First-principles data

Within MACE-MPA-0 (machine-learned potential), Ni4FeAl5 (space group P4/mmm) (remark: without LO-TO splitting) is found to have a highest Γ-point phonon frequency of 334 1/cm.

tetragonal Co2PdPtSi2 (space group #115) was studied in PBEsol (remark: without LO-TO splitting), where its highest Γ-point phonon frequency equals 412 1/cm.

Within rVV10, rhombohedral BiInS3 (space group #160) (remark: without LO-TO splitting) is found to have a highest Γ-point phonon frequency of 265 1/cm.

Within PET-OMat-S (machine-learned potential), orthorhombic Cu8GaGe2 (space group #71) (remark: without LO-TO splitting) is found to have a highest Γ-point phonon frequency of 243 1/cm.